Simulation summary

Q: What does OFR2 give for hexagonal Ru2CoNi (P-6m2, No. 187) (remark: doubtful: it includes the strain energy of another functional's geometry)?
A: The formation energy is 0.15 eV/atom.